{"compound": "Zn3TeSe2", "space_group": "Cc", "method": "r2SCAN+rVV10", "density [g/cm³]": 5.50, "energy above competing phases [meV/atom]": 14, "cohesive energy [eV/atom]": 2.88}